DFT results

compound	symmetry	system	method	N(E) within ~0.2 eV of EF [states/eV per atom]
TaMo₆	I4/mmm, tetragonal	(100)-oriented surface, t_film = 7.9 Å	HSE06	0.743
HfPdAgIn	F-43m, cubic	(110)-oriented surface, t_film = 4.7 Å	HSE06	0.517